According to LAK on r2SCAN geometries, an O atom (bonded to 2 Ga and 1 Zn; 3.74 Å from the defect) at an O vacancy holding one H (charge -1; as H on metal; the missing O was bonded to 2 In and 2 Zn; nearest metals In at 1.5 Å, In at 2.1 Å, Zn at 2.5 Å, Zn at 2.6 Å and Ga at 3.9 Å) in low-density non-crystalline InGaZnO4 (mass density 5.24 g/cm³) (remark: such values missed their lab check; a learned potential made the glass; metals trap two of the electrons, and in HSE06 such forms are almost never as stable as charge +1) has a ¹⁷O quadrupole coupling C_Q (eQV_zz/h) of 3.60 MHz.

At the r2SCAN meta-GGA level, an O atom (bonded to 3 In; 3.24 Å from the defect) at an O vacancy (charge +2; the missing O was bonded to 4 In; nearest metals In at 2.2 Å, In at 2.5 Å, In at 2.9 Å, In at 3.0 Å and In at 3.6 Å) in In2O3 in the amorphous state (remark: such values missed their lab check; a learned potential made the glass) shows a ¹⁷O quadrupole coupling C_Q (eQV_zz/h) of 5.94 MHz and an electric-field-gradient (EFG) asymmetry η of 0.48.

At the LAK on r2SCAN geometries level, an O atom (bonded to 2 Ga and 1 Zn at 1.85 to 1.96 Å) in amorphous oxide with a metal composition of In:Ga:Zn = 1:2:1 (pristine, quenched model 1) (remark: such values missed their lab check; a learned potential made the glass) shows a ¹⁷O quadrupole coupling C_Q (eQV_zz/h) of 4.33 MHz.

According to r2SCAN meta-GGA, an O atom (bonded to 1 In, 2 Ga and 1 Zn at 1.88 to 2.56 Å) in amorphous oxide with a metal composition of In:Ga:Zn = 2:1:1 (pristine, quenched model 4) (remark: such values missed their lab check; a learned potential made the glass) has a ¹⁷O quadrupole coupling C_Q (eQV_zz/h) of -2.76 MHz and an electric-field-gradient (EFG) asymmetry η of 0.71.

At the LAK on r2SCAN geometries level, an O atom (bonded to 1 In, 1 Ga and 1 Zn; 3.79 Å from the defect) at interstitial H (charge -1; as a hydroxyl; nearest metals Ga at 2.4 Å, Zn at 2.6 Å, In at 3.0 Å, Ga at 3.1 Å and Zn at 3.3 Å) in amorphous oxide with a metal composition of In:Ga:Zn = 1:3:2 (remark: such values missed their lab check; a learned potential made the glass; metals trap two of the electrons, and in HSE06 such forms are almost never as stable as charge +1; includes a lasting rearrangement of the glass) shows a ¹⁷O quadrupole coupling C_Q (eQV_zz/h) of 5.42 MHz.

According to HSE06 on r2SCAN geometries, an O atom (bonded to 2 Ga and 1 Zn; 3.89 Å from the defect) at interstitial H (charge -1; as a hydroxyl; nearest metals Zn at 2.6 Å, Zn at 2.6 Å, Zn at 2.6 Å, Zn at 2.7 Å and Zn at 2.7 Å) in amorphous Ga-Zn oxide (Ga:Zn = 2:1) (remark: such values missed their lab check; a learned potential made the glass; metals trap two of the electrons, and in HSE06 such forms are almost never as stable as charge +1; includes a lasting rearrangement of the glass) has a ¹⁷O quadrupole coupling C_Q (eQV_zz/h) of -5.14 MHz.

At the HSE06 on r2SCAN geometries level, an O atom (bonded to 3 In and 1 Zn; 2.84 Å from the defect) at an O vacancy (charge +2; the missing O was bonded to 1 In and 3 Zn; nearest metals Zn at 2.3 Å, Zn at 2.3 Å, Zn at 2.5 Å, In at 2.5 Å and Zn at 3.0 Å) in amorphous indium-zinc oxide (1:1 In:Zn) (remark: such values missed their lab check; a learned potential made the glass) shows a ¹⁷O quadrupole coupling C_Q (eQV_zz/h) of 2.90 MHz.

According to r2SCAN with semicore states, an O atom (bonded to 3 In and 1 Zn at 1.92 to 2.23 Å) in amorphous oxide with a metal composition of In:Ga:Zn = 5:1:3 (pristine, quenched model 2) (remark: such values missed their lab check; a learned potential made the glass) has a ¹⁷O quadrupole coupling C_Q (eQV_zz/h) of 0.77 MHz.

According to r2SCAN meta-GGA, an O atom (bonded to 2 In and 1 Zn; 3.17 Å from the defect) at an O vacancy holding two H (charge +2; as one H on metal and a hydroxyl; the missing O was bonded to 3 In; nearest metals In at 1.8 Å, In at 2.3 Å, In at 2.3 Å, In at 3.2 Å and In at 3.6 Å) in amorphous oxide with a metal composition of In:Ga:Zn = 10:1:1 (remark: such values missed their lab check; a learned potential made the glass) has a ¹⁷O quadrupole coupling C_Q (eQV_zz/h) of 4.20 MHz and an electric-field-gradient (EFG) asymmetry η of 0.75.

According to HSE06 on r2SCAN geometries, an O atom (bonded to 2 Ga and 1 Zn; 3.61 Å from the defect) at an O vacancy (charge 0; the missing O was bonded to 3 Ga; nearest metals Ga at 1.5 Å, Ga at 1.7 Å, Ga at 2.3 Å, Ga at 3.1 Å and Zn at 3.1 Å) in amorphous oxide with a metal composition of In:Ga:Zn = 1:4:1 (remark: such values missed their lab check; a learned potential made the glass; the sign means little, as η is near 1) has a ¹⁷O quadrupole coupling C_Q (eQV_zz/h) of 5.24 MHz.